Simulation summary

We ran DFT (LDA) on Ga3AlSb4 in Amm2 (-1.2% uniaxial strain along [001]) and found that its average volume per atom is 27.8 Å^3/atom. We ran rVV10 on ZrPt2Se3Te3 in P3m1 and found that its average volume per atom is 25.5 Å^3/atom.